{"formula": "the intermediate in the aqueous cleavage of the Sn-O bond of Sn(OH)3-OIn(OH)2(H2O) (a cluster model of an oxide of In, Ga, Zn or Sn, such as IGZO or ITO) by HCl", "case": "3 further explicit waters, etchant at 1 mol/L, its parts already together, a path on which the metal first binds the new group; at this point: with the bond whole and a new group other than water on the metal", "xc": "ωB97M-V/SMD//B3LYP-D4", "WBI of the Sn–O bond to the leaving group": 0.38, "Sn-Cl WBO (newly formed bond)": 0.54}